crystal  space group  system  method  result
Sc3NiIr intermetallic  Pmmn  193Ir Mössbauer spectroscopy  DFT (r2SCAN)  quadrupole splitting (QS) at the Ir site -1.42 mm/s; Vzz at the Ir nucleus -9.16 ×10²¹ V/m²; ηQ(Ir) 0.22
C16H6AuCuF10N2  P1  197Au Mössbauer spectroscopy  r2SCAN+rVV10  quadrupole splitting (QS) at the Au site -9.77 mm/s; Vzz at the Au nucleus -92.0 ×10²¹ V/m²; ηQ(Au) 0.06
AgAuIn2  Amm2  197Au Mössbauer spectrum  DFT (r2SCAN)  quadrupole splitting (QS) at the Au site 1.59 mm/s; Vzz at the Au nucleus 15.0 ×10²¹ V/m²; ηQ(Au) 0.07
Y2AuZn intermetallic  P4/mmm  197Au Mössbauer spectroscopy  DFT (r2SCAN)  quadrupole splitting (QS) at the Au site -0.95 mm/s; Vzz at the Au nucleus -8.92 ×10²¹ V/m²; ηQ(Au) 0.00
CaAuGe  Imm2  197Au Mössbauer spectrum  DFT (r2SCAN)  quadrupole splitting (QS) at the Au site 4.29 mm/s; Vzz at the Au nucleus 40.3 ×10²¹ V/m²; ηQ(Au) 0.12
MgIr2Cu intermetallic  C2/m  193Ir Mössbauer spectroscopy  DFT (r2SCAN)  quadrupole splitting (QS) at the Ir site 1.02 mm/s; Vzz at the Ir nucleus 5.87 ×10²¹ V/m²; ηQ(Ir) 0.88
Ca2Rh4IrB4  Fmmm  193Ir Mössbauer spectrum  DFT (r2SCAN)  quadrupole splitting (QS) at the Ir site 4.03 mm/s; Vzz at the Ir nucleus 25.7 ×10²¹ V/m²; ηQ(Ir) 0.33
palladium gold antimonide Pd14AuSb  Amm2  197Au Mössbauer spectroscopy  DFT (r2SCAN)  quadrupole splitting (QS) at the Au site 1.61 mm/s; Vzz at the Au nucleus 15.0 ×10²¹ V/m²; ηQ(Au) 0.24